DFT results

At the LDA+SOC level, ordered BeGe0.5Si0.5Bi2 [I-4] shows a D(E) averaged from about 0.2 eV below to about 0.2 eV above EF of 0.102 states/eV per atom.
At the DFT (PBEsol) level, Fe4EuCaSi4 [Cmmm] (biaxially strained by -3% in the (010) plane, cell otherwise fixed) (remark: doubtful) shows a ΔE vs. the undeformed cell of 25.69 meV per atom.
According to r2SCAN-L, Sn2PdCu3Ag2 [Pm] (remark: doubtful: it includes the strain energy of another functional's geometry) has a formation enthalpy of 0.0 eV per atom.
At the DFT (PBEsol) level, GaSbSe3 [Cc] shows a formation enthalpy of -0.3 eV per atom.
According to r2SCAN+SOC, Ti5Ta [P-62m] has a D(E) averaged from about 0.2 eV below to about 0.2 eV above EF of 1.337 states/eV per atom.
At the r2SCAN meta-GGA level, V2NbP [Cmcm] shows a length of lattice vector a of 3.300 angstrom, a unit-cell parameter b of 9.225 angstrom, a c of 7.354 angstrom, a density of 6.698 g/cc, a mean NN distance of 2.416 angstrom and a shortest bond length from V to its first coordination sphere of 2.361 angstrom.
At the r2SCAN meta-GGA level, Cr2FeS4 [Fd-3m] shows a magnetization M of 0.3 μ_B/atom. Experimentally, Cr2FeS4 (Fd-3m) has a saturation moment per atom of 0.227 μB (spinel).
At the r2SCAN meta-GGA level, Pd4Si [P4/nmm] (under +3.6% shear between [100] and [001]) shows a mean NN distance of 2.465 angstrom, a shortest bond length from Pd to its first coordination sphere of 2.357 angstrom and a longest Pd–X distance (X = first-shell neighbor) of 2.872 angstrom.
According to DFT-LDA, AlCr2Ta2C3 [P63/mmc] has a D(E) averaged from about 0.4 eV below to about 0.4 eV above EF of 0.567 states/eV per atom, an electron spin polarization in an energy window around EF of 3.10 % and a maximum local spin moment of 0.309 μ_B.
At the DFT-LDA level, C24H15PF6O8S8 [P-1] shows a volume per atom of 10 A^3/atom.
According to SOGGA, BiAu2In [P-1] has a D(E) averaged from about 0.4 eV below to about 0.4 eV above EF of 0.347 states/eV per atom.
According to DFT-LDA, NiCr2Ge [P4/mmm] has a calculated band gap of 0.0 eV.